Simulation summary

formula, case, functional, remark, result
amorphous SiO2 surface with an OH density of 4.1 nm⁻², "inhibitor layer of (dimethylamino)trimethylsilane (bound by SiMe3(NMe2) + H* → SiC3H9* + C2H7N), 1.45 nm² surface unit cell", optB88-vdW//r²SCAN+rVV10, r2SCAN+rVV10 missed its lab check on layers' densities and losses; one patch of a glass that a learned potential made; the slab has a lower form, reaction energy per added molecule (from 0 to 0.7 per nm²) -1.11 eV; reaction energy per added molecule (from 0.7 to 1.4 per nm²) -1.17 eV; reaction energy per added molecule (from 1.4 to 2.1 per nm²) -0.92 eV; reaction energy per added molecule (from 2.1 to 2.8 per nm²) -0.72 eV; reaction energy per added molecule (from 2.8 to 3.4 per nm²) -0.27 eV
amorphous HfO2 surface with an OH density of 6.7 nm⁻², "inhibitor layer of aniline (bound by aniline + OH* → C6H6N* + H2O), 1.19 nm² surface unit cell", optB88-vdW//r²SCAN+rVV10, r2SCAN+rVV10 missed its lab check on layers' densities and losses; one patch of a glass that a learned potential made; the full layer is unfavourable at 200 °C and 100 Pa, reaction energy per added molecule (from 3.3 to 4.2 per nm²) 0.55 eV; reaction energy per added molecule (from 4.2 to 5 per nm²) 1.20 eV